Simulation summary

Q: What does PBEsol give for HfSeBr$_2$ (R3m) (remark: doubtful: it relaxed to a cell whose proportions differ from the given one's by over 8%)?
A: The incompressibility is 19 GPa.

Task: estimate the SevenNet-0 (machine-learned potential) result for InSeO3Cl (P21/m).
Answer: shear modulus (VRH average) 15.64 GPa, Hill-averaged Young's modulus 42.19 GPa, isotropic Poisson ratio (VRH) 0.349, longitudinal wave velocity of the polycrystalline aggregate 4.053 km s⁻¹, transverse elastic wave velocity in the polycrystal 1.953 km s⁻¹ and θ$_D$ from the mean sound velocity 246.2 K

Task: estimate the PBEsol result for Mn$_5$Co$_3$Ni$_6$ (Cm) (remark: doubtful).
Answer: mean distance d$_{avg}$ of the 12 nearest atoms from the Mn site 2.430 Å

Q: What does HSE06 give for Y$_3$InS$_6$ (Cmc2$_1$) (-2.25% uniaxial deformation along [100], cell otherwise fixed)?
A: The computed lowest direct band-gap energy E$_{dir}$ is 3.093 eV, the energy relative to the unstrained structure is 5.452 meV/atom and the uniaxial tensile stress (negative in compression) is -3.221 GPa.